Computed values

Q: What does r2SCAN+rVV10 give for the (110) surface of ZnHfN2 (space group Pna21)?
A: The surface energy is 1.89 J/m².

Q: What does r2SCAN give for the (001) YSc7In8Se16 surface (space group C2/m, monoclinic) (remark: may be polar)?
A: The surface energy is 0.45 J/m².